Simulation summary

Q: What does r2SCAN meta-GGA give for an O atom (bonded to 2 In and 2 Zn; 3.33 Å from the defect) at an O vacancy holding one H (charge -1; as H on metal; the missing O was bonded to 2 In and 2 Ga; nearest metals Ga at 2.1 Å, In at 2.4 Å, Ga at 2.4 Å, In at 2.8 Å and In at 3.2 Å) in amorphous InGaZnO4 (cooled at 270 K/ps) (remark: not checked against measurements; a learned potential made the glass; it may ionize in a larger cell; metals trap two of the electrons, and in HSE06 such forms are almost never as stable as charge +1; includes a lasting rearrangement of the glass; without the cell's charged background, about 0.2 eV higher per unit of positive charge; with the core hole its sign may differ)?
A: The initial-state O 1s core-level shift (CLS) from the mean O binding energy in the defect-free film is 0.52 eV and the O 1s binding energy shift without final-state effects, relative to the same atom in the absence of the defect is -0.09 eV.